Crystal	Symmetry	Functional	Result	experiment
Mn$_{2}$LiO$_{4}$	#12	r2SCAN+U	density 4.56 g/cm3	Mn2LiO4 (spinel, Fd-3m): density = 4.2 g/cm³ (theoretical density)
GdCoO3	Pnma	r²SCAN	density 8.33 g/cm3; signed distance to the hull of all other phases (positive above) -22 meV per atom; E$_{coh}$ 6.00 eV atom⁻¹	density = 8.397 g/cm³ (perovskite, from unit-cell volume)
Rb$_{2}$TeO$_{4}$	#139	r²SCAN	density 5.33 g/cm3; signed distance to the hull of all other phases (positive above) 29 meV per atom; E$_{coh}$ 3.65 eV atom⁻¹	-
BiBaKCl$_{6}$	#163	r2SCAN+rVV10	density 3.27 g/cm3; signed distance to the hull of all other phases (positive above) 89 meV per atom; E$_{coh}$ 3.53 eV atom⁻¹	-
OsFeMnNaO$_{6}$	#146	r²SCAN	density 6.65 g/cm3; signed distance to the hull of all other phases (positive above) 87 meV per atom; E$_{coh}$ 5.00 eV atom⁻¹; N(E$_{F}$) 0.17 per eV per atom	-
Li$_{2}$Na$_{2}$P$_{2}$S$_{6}$	#12	r²SCAN	density 2.05 g/cm3; signed distance to the hull of all other phases (positive above) 18 meV per atom; E$_{coh}$ 3.48 eV atom⁻¹	-
H3PO2	P21212	PBE	density 1.48 g/cm3; signed distance to the hull of all other phases (positive above) 64 meV per atom; E$_{coh}$ 3.73 eV atom⁻¹	H3PO2 (phase not stated): density = 1.493 g/cm³ (292 K)
KClO$_{4}$	#63	r²SCAN	density 2.22 g/cm3; E$_{coh}$ 2.97 eV atom⁻¹	KClO4 (orthorhombic, Pnma): density = 2.52 g/cm³
Nb4VS8	P63/mmc	PBEsol	density 5.01 g/cm3; N(E$_{F}$) 0.36 per eV per atom	-
Rh$_{6}$Cr$_{2}$MoW	#38	r²SCAN	density 11.96 g/cm3; E$_{coh}$ 5.51 eV atom⁻¹; N(E$_{F}$) 0.692 per eV per atom	-
Mg$_{2}$Tb$_{2}$Ca	#139	PBE	density 4.52 g/cm3; signed distance to the hull of all other phases (positive above) 20 meV per atom; N(E$_{F}$) 1.12 per eV per atom	-
B6CuS3	R-3, no. 148	PBE	density 3.06 g/cm3; signed distance to the hull of all other phases (positive above) 75 meV per atom; E$_{coh}$ 5.16 eV atom⁻¹	-
U3HfSb5	P63/mcm	PBE	density 10.91 g/cm3; signed distance to the hull of all other phases (positive above) -65 meV per atom; E$_{coh}$ 4.70 eV atom⁻¹; N(E$_{F}$) 1.84 per eV per atom	-
CuBi$_{2}$KS$_{4}$	#36	r2SCAN+rVV10	density 5.58 g/cm3; signed distance to the hull of all other phases (positive above) 2 meV per atom; E$_{coh}$ 3.47 eV atom⁻¹	-
Al$_{3}$NiHf$_{2}$	#166	r²SCAN	density 8.54 g/cm3; E$_{coh}$ 5.27 eV atom⁻¹	-
CrLi$_{4}$N$_{3}$	#12	r²SCAN	density 2.64 g/cm3; signed distance to the hull of all other phases (positive above) 106 meV per atom; E$_{coh}$ 3.71 eV atom⁻¹	-
Ca2BN2(N3)	R-3m	r2SCAN+rVV10	density 2.20 g/cm3; signed distance to the hull of all other phases (positive above) 41 meV per atom; E$_{coh}$ 5.23 eV atom⁻¹	-
Li2Fe5S8	P-4	r2SCAN+rVV10	density 3.08 g/cm3; E$_{coh}$ 4.20 eV atom⁻¹	-
GaLa$_{6}$Br$_{7}$	#225	r2SCAN+U	density 5.17 g/cm3; N(E$_{F}$) 0.469 per eV per atom	-
Bi-II	-	r2SCAN+rVV10	density 10.47 g/cm3; signed distance to the hull of all other phases (positive above) 66 meV per atom; E$_{coh}$ 2.48 eV atom⁻¹; N(E$_{F}$) 0.51 per eV per atom	Bi (R-3m): cohesive energy = 2.15 eV per atom (0 K); Bi (native bismuth, R-3m): density = 9.8 g/cm³
KV3O6	P-1	r2SCAN+U	density 3.34 g/cm3	-
VMnK$_{2}$F$_{6}$	#225	r²SCAN	density 3.47 g/cm3; signed distance to the hull of all other phases (positive above) 2 meV per atom; E$_{coh}$ 4.53 eV atom⁻¹	-
AlMnY	#38	r²SCAN	density 4.44 g/cm3; signed distance to the hull of all other phases (positive above) 68 meV per atom; E$_{coh}$ 3.96 eV atom⁻¹; N(E$_{F}$) 0.29 per eV per atom	-
Cs2CuBi	Cmcm	r²SCAN	density 5.25 g/cm3; signed distance to the hull of all other phases (positive above) 77 meV per atom; E$_{coh}$ 2.21 eV atom⁻¹	-
BaAgSF	#129	r²SCAN	density 5.83 g/cm3; signed distance to the hull of all other phases (positive above) -36 meV per atom; E$_{coh}$ 4.46 eV atom⁻¹	-
La$_{2}$SbI$_{2}$	#164	r2SCAN+D4	density 5.43 g/cm3; signed distance to the hull of all other phases (positive above) -36 meV per atom; N(E$_{F}$) 0.37 per eV per atom	-
ZrCoNiAl	F-43m	PBE	density 6.88 g/cm3; signed distance to the hull of all other phases (positive above) 28 meV per atom; E$_{coh}$ 5.39 eV atom⁻¹; N(E$_{F}$) 0.70 per eV per atom	-
NbTiGdO$_{6}$	#14	r2SCAN+U	density 6.07 g/cm3; signed distance to the hull of all other phases (positive above) 11 meV per atom	-
α-Si$_{3}$N$_{4}$	-	r²SCAN	density 3.19 g/cm3; signed distance to the hull of all other phases (positive above) -497 meV per atom; E$_{coh}$ 6.02 eV atom⁻¹	density = 3.2 g/cm³ (α, ceramic, hot pressed), cohesive energy = 3993.2 kJ/mol, or 5.9124 eV per atom (α)
ScOCl	#59	r2SCAN+rVV10	density 2.90 g/cm3; signed distance to the hull of all other phases (positive above) 18 meV per atom; E$_{coh}$ 6.12 eV atom⁻¹	-
Be$_{2}$CaN$_{2}$	#164	r²SCAN	density 3.14 g/cm3; signed distance to the hull of all other phases (positive above) 93 meV per atom; E$_{coh}$ 5.03 eV atom⁻¹	-
InTl$_{8}$KS$_{6}$	#87	r2SCAN+rVV10	density 7.57 g/cm3; E$_{coh}$ 3.12 eV atom⁻¹	-